When the reaction Pt(CH3)3(Cp)* → Pt(CH2)(CH3)2(Cp)* + H* on Si-terminated PtSi(011) (axes b < a < c) precovered with 5.7 Cl per nm² (1.58 nm² cell) is calculated with harmonic transition-state theory on rev-vdW-DF2 (remark: this method missed its lab check on clean surfaces' barriers; the surface itself rearranges; the layer rearranges into a higher form than its reference, and a lower one may exist; may be too fast, as any rise to the separated fragments isn't counted), the decadic logarithm of the forward rate coefficient in s⁻¹ at 200 °C is -16.7, the decadic logarithm of the forward rate coefficient in s⁻¹ at 300 °C is -11.8, the decadic logarithm of the forward rate coefficient in s⁻¹ at 400 °C is -8.4 and the log10 of the unblocked reaction probability per gas-surface encounter at 300 °C (no blocking by the layer) is -26.2.

When a surface Si atom (bonded to 4 N; 0.5 Å below the adsorbate-free surface's top heavy atom) beside reacted CHF3 (split into CHF (on N) and 2 × F (on Si)) on bare (0001)-oriented β-Si₃N₄ surface (coverage 0.67 per nm²) is calculated with HSE06 ΔSCF on r2SCAN+rVV10 geometries (remark: its lab check passed, but had no case like this; the surface is metastable, as it has a lower form; other products may be lower; less sure, as electrons probably drifted into a level that the hole pulls down), the BE(Si 2p3/2) relative to E_vac of the surface prior to adsorption (single-line experimental calibration) is 108.55 eV and the E_B(Si 2p3/2) − E_B(substrate Si 2p3/2) is 1.74 eV.

We ran PW6B95-D3(BJ)//ωB97X-D3(BJ) on the gas-phase protolysis MoCp2Cl2 + HCl → MoCpCl3 + CpH (remark: the same calculation in ωB97M-V missed its lab check on transition metals' reaction enthalpies) and found that its heat of reaction ΔH at 298 K is 61.6 kJ/mol.

When an F atom (in C5HF6O2; bonded to C; one of 6 alike) of reacted hexafluoroacetylacetone (enol) (split into C5HF6O2 (on Hf) and H (on O)) on HfO₂(001) (monoclinic, aminated, 3.8 bridging NH₂ + 3.8 bridging OH per nm²) (coverage 0.95 per nm²) is calculated with HSE06 ΔSCF on r2SCAN+rVV10 geometries (remark: not checked against measurements; the surface is metastable, as it has a lower form; other products may be lower), the F 1s binding energy shift with respect to F bonded to C in Hhfac vapor, average of 6 like atoms is -1.71 eV.

We ran r2SCAN+rVV10 on zinc blende AlN with Be on 25% of the cation sites and Si on 25% of the cation sites (stress-free, one quasi-random Al24Be12Si12N48 cell) (remark: not checked against measurements) and found that its energy relative to the wurtzite phase is 13.3 meV per formula unit.

When a surface O atom (bonded to Si, and to Hf of the adsorbate; level with the adsorbate-free surface's top heavy atom) beside reacted Hf(NMe2)4 (turned into C8H25HfN4 (with H from the slab, on O)) on Si₀.₅Ge₀.₅(100) with Si–OH and Ge–H on every dimer, alternating sides along the dimer row (coverage 0.82 per nm²) is calculated with PBEsol ΔSCF on r2SCAN+rVV10 geometries (remark: its lab check passed, but had no case like this; one random arrangement of the alloy; other products may be lower), the BE(O 1s) relative to E_vac of the surface prior to adsorption (single-line experimental calibration) is 534.88 eV.

When the Cl interstitial in tetragonal Ti₂N in No. 136 (another low site, Cl next to 6 Ti and 2 N, 1.77 Å from the nearest ideal Ti site) is calculated with r²SCAN, the closest Cl-Ti contact is 2.22 Å and the closest Cl-N contact is 2.61 Å.

When Tc replacing Ti in tetragonal SrTiO₃ (charge +2, spin 1/2, about C1 symmetry, nucleus: Tc with 6 O at 1.82 to 1.98 Å, part of the defect and with the most spin) is calculated with r2SCAN on HSE06 geometries (remark: not checked against measurements; some of the distortion may be the host's own), the ⁹⁹Tc quadrupole coupling χ = eQV_zz/h is -6.05 MHz.

When the complex formed by C replacing O and the H interstitial in ordered Hf₀.₅Zr₀.₅O₂ in No. 7 (on the O site with 1 Hf + 2 Zr neighbours at a mean 2.11 Å, net spin 0 μB at charge +3 and 1 μB at charge +2, in a metastable form at charge +2) is calculated with DD-r2SCAN + one-dimensional multiphonon theory with HSE06 coupling (remark: it has rearranged away from the named sites; one charge is never the lowest (negative U); the carrier changes its orbital on the way; from an extrapolated curve; near or past the s-wave limit, so it only shows fast capture; such values missed their lab check badly, and real capture can be far faster), the electron trapping cross-section at room temperature, direct multiphonon mechanism, trap charge +3 before capture is 1e-12 cm².

We ran r²SCAN on Ge on C's site next to Mg on C's site in C in Fd-3m (net spin 1 μB at charge +1 and 0 μB at charge 0) (remark: it has rearranged away from the named sites; such energies were too low in their lab check) and found that its vertical luminescence energy for conduction-band electron capture, initial defect charge +1 is 4.10 eV and its vertical photoionization energy for hole emission from charge state +1 is 0.26 eV.

When K replacing Ga in monoclinic Ga₂O₃ (on the Ga site with 4 O neighbours at a mean 1.84 Å, net spin 4 μB at charge +2 and 3 μB at charge +1, in a metastable form at charge +1) is calculated with HISS (remark: the same atoms are lower as another defect; the spin is unsure; the host also self-traps holes; such values missed their lab check), the vertical photoionization energy for hole emission from charge state +2 is 2.30 eV.

We ran PBEsol on HSE06 geometries on the complex formed by La replacing Al and a vacant O site in alpha-Al₂O₃ in No. 167 (charge -1, spin 1/2, about C1 symmetry, nucleus: Al with 5 O at 1.82 to 2.06 Å, 2.76 Å from the atom with the most spin) (remark: the isotropic part lacks core polarization) and found that its ²⁷Al isotropic hyperfine coupling constant is 636 MHz and its b(²⁷Al) = (A_∥ − A_iso)/2 is 25.4 MHz.

When wurtzite AlN with Mg on 16.7% of the cation sites and Hf on 16.7% of the cation sites ((0001) film at -1% biaxial strain, one quasi-random Al32Mg8Hf8N48 cell, lowest unconstrained path found for polarization reversal in 48 formula units) is calculated with LDA (remark: not checked against measurements), the ferroelectric switching barrier is 72.3 meV per formula unit.

We ran RPBE on rescaled rev-vdW-DF2 geometries on substitutional In at a lattice site 1.7 Å below the ferromagnetic Ni(100) surface (remark: the same calculation in rev-vdW-DF2 missed its lab check on pure metals) and found that its In_Ni defect formation energy with chemical potentials from gas-phase InH₃ minus 3/2 H₂ for In and the ferromagnetic elemental solid for Ni is -1.30 eV and its E_segr from a like site at 5.2 Å depth to this site (negative if exothermic) is 0.10 eV.

When an interstitial O₂ molecule in 4:2:3 amorphous In-Ga-Zn oxide (ratio In:Ga:Zn) is calculated with DD-PBE0 (remark: a learned potential made the glass; not checked against measurements, and a related check on crystals missed), the standard deviation of the transition level ε(0/-2) over void-adjacent sites is 0.24 eV.

When interstitial H next to interstitial H in zinc-blende ZnSe in F-43m (charge 0, D2d symmetry, local vibrational mode: the highest of 3, mainly a stretch of H-H) is calculated with PBEsol at r2SCAN's lattice, the harmonic mode frequency ω (64-site supercell, Brillouin zone sampled at one point) is 3932 cm-1.

We ran r2SCAN ΔSCF on an O atom (neighbours Zn at 1.91 Å (which has 4 O), Zn at 1.99 Å (4 O), In at 2.09 Å (5 O), Zn at 2.13 Å (6 O); 3.18 Å from the defect) at an O vacancy holding one H (charge +1; as H on metal; the missing O was bonded to 1 In and 3 Zn; nearest metals Zn at 2.0 Å, In at 2.2 Å, Zn at 2.3 Å, In at 3.0 Å and Zn at 3.1 Å) in amorphous ternary oxide containing indium and zinc in a mole ratio of 1 to 1 (remark: not checked against measurements; a learned potential made the glass; includes a lasting rearrangement of the glass; without the cell's charged background, about 0.2 eV higher per unit of positive charge) and found that its O 1s BE shift vs. mean O BE of the defect-free film is 0.09 eV.

When interstitial H near the interface of Si2N2O on Si(001) (1.3 Å into the Si from interface 2, bonded to 2 Si at charge +1, bonded to 1 Si at charge -1) is calculated with HSE06 (remark: one site in one model; a metastable level; this method missed its lab check; includes rebonding), the ΔQ = (Σ m_i ΔR_i²)^½ between charge states 0 and -1 is 7.1 amu^½ Å.

We ran transition-state theory on r2SCAN+rVV10 on the reaction Si-O + H2 → Si-H + H-O of one molecule with one Si-O bond in Si₄O₅N₂ with an amorphous structure (at one 1.62 Å bond picked as typical, with the attacked Si bonded to 3 O and 1 N, and the leaving O to 2 Si at an angle of 124° to the bond) (remark: not checked against measurements; a learned potential made the glass; the attacked bond doesn't fully break; no tunnelling or back reaction) and found that its log10 of the attempt frequency in s⁻¹ at 25 °C, including the zero-point energy factor is 10.0, its log10 of the first-order rate constant in s⁻¹ at 400 °C for a molecule adjacent to the bond is -9.5, its log10 of the reaction rate per bond in s⁻¹ at 400 °C, in equilibrium with the gas at 1 bar is -13.3, its log10 of the attempt frequency in s⁻¹ at 400 °C, including the zero-point energy factor is 10.1, its log10 of the first-order rate constant in s⁻¹ at 900 °C for a molecule adjacent to the bond is -1.3 and its log10 of the reaction rate per bond in s⁻¹ at 900 °C, in equilibrium with the gas at 1 bar is -4.9.

We ran r²SCAN on the 3C polytype of SiC (F-43m) with sulfur substituting for 3.12% of the carbon at a dopant density of 1.5×10²¹ cm⁻³ (periodic array of neutral dopants, at the undoped r2SCAN lattice, no spin-orbit coupling) (remark: not checked against measurements) and found that its calculated undoped host band gap is 1.720 eV.

When the Ar interstitial in Aurivillius-phase SrBi₂Ta₂O₉ in No. 36 is calculated with HSE06 (remark: the carriers may be the host's own; a lower state may be missing; the guest may have taken a host atom's site; this method missed its lab check), the q_max (stable charge states) is 2 e.

When the ligand transfer F* + SiBr4 → Br* + SiFBr3, which hands Br to a top Al atom (originally bonded to 5 F) on fivefold-coordinated site on the α-AlF₃ (01-12) surface (1.92 nm² cell) is calculated with rev-vdW-DF2//r2SCAN+rVV10 (remark: r2SCAN+rVV10 missed its lab check on barriers), the transition-state energy relative to the initial state of the path is 0.30 eV, the transition state energy with respect to the separated reactants is -0.19 eV and the reverse barrier (from the adsorbed state) is 0.10 eV.

We ran one-shot HSE06 on r2SCAN+rVV10 orbitals and geometries on a free-standing (001) slab of polar orthorhombic (Pca21) ZrO₂ with 6 cation layers (polar axis c, 1×2 cell, with 2 × (OH⁻ added on the positive face and H⁺ added on the negative face), doped with 2 Ga for Zr and 1 O vacancy per 53 Å² cell, dopants in the middle layers) (remark: not checked against measurements; the doped film is only metastable; sensitive to the arrangement of H; the k-mesh can miss a band edge) and found that its surface ionization energy at the positive end of the polarization is 6.82 eV, its IP (P⁻ surface) is 6.76 eV, its E_vac − E_CBM at the positive polar face is 2.21 eV, its electron affinity of the negative polar surface is 2.14 eV and its calculated electronic band gap (counting any surface states) is 4.61 eV.

We ran optB88-vdW//rev-vdW-DF2 on the reaction MoCl5* → MoCl4* + Cl* on Si-terminated tetragonal MoSi2(112) precovered with 4.8 Cl per nm² (1.24 nm² cell) (remark: the same calculation in rev-vdW-DF2 missed its lab check on clean surfaces' barriers; the surface itself rearranges; the layer rearranges into a higher form than its reference, and a lower one may exist) and found that its transition-state energy referenced to the vapour-phase reactant is -0.82 eV and its change in transition-state energy from the clean surface, with both energies relative to the gas is 2.62 eV.